NiMnP₂O₇ (C2, no. 5) was studied in r2SCAN+U, where its elastic constant (C46) equals 0.6 GPa.

K2TbYTe4 (P2/m) was studied in r2SCAN+rVV10, where its nearest neighbours (Tb–Te) equals 3.10 Å, its nearest neighbours (Y–Te) equals 3.10 Å and its nearest neighbours (K–Te) equals 3.48 Å.